DFT results

r²SCAN gives Mn4TiS8 (R-3m) a ΔHf of -1.0 eV atom⁻¹.